At the r²SCAN+rVV10 level, the reaction Si-CH3 + H2S → Si-SH + CH4 of one molecule with one Si-CH3 bond in non-crystalline SiCN hydrogenated to 39 at.% H (cell formula Si₃₆N₂₂C₂₈H₅₄) (at one 1.85 Å bond picked as typical, with the attacked Si bonded to 1 H, 2 N and 1 C, and the leaving C to 3 H and 1 Si at angles of 110°, 111° and 111° to the bond, in the product) (remark: the glass is a bond-switching model) shows a Si(attacked)–S(molecule) distance of 2.13 Å.

At the r²SCAN+rVV10 level, the reaction Si-H + H2S → Si-SH + H2 of one molecule with one Si-H bond in hydrogenated amorphous silicon nitride (SiN:H) with 20% H (modelled as Si44N62H26) (at one 1.48 Å bond picked for a low product, with the attacked Si bonded to 1 H and 3 N, and the leaving H to 1 Si, in the product) (remark: the glass is a bond-switching model) shows a Si(attacked)–S(molecule) distance of 2.15 Å.